{"compound": "bare (110)-oriented molybdenum surface", "system": "surface Mo atom (bonded to H and 10 Mo, and to Si of the adsorbate; level with the adsorbate-free surface's top heavy atom; one of 2 alike) beside intact adsorbed SiH3(NEt2), at a coverage of 0.89/nm²", "method": "r2SCAN+rVV10", "remark": "at best metastable, as a reacted form is lower", "bond length Mo-H [Å]": 1.82, "shortest bond length Mo-Mo [Å]": 2.71, "longest bond length Mo-Mo [Å]": 3.16, "bond length Mo-Si (to the adsorbate) [Å]": 2.54}